First-principles data

RhGe<sub>4</sub> (#152) by PET-OMat-S (machine-learned potential) -> shear modulus (Hill average) 45.24 GPa, Young's modulus (Hill average) 116.8 GPa, elastic constant C11 148.6 GPa, elastic constant C12 76.32 GPa, elastic constant C13 55.68 GPa, elastic constant C33 166.0 GPa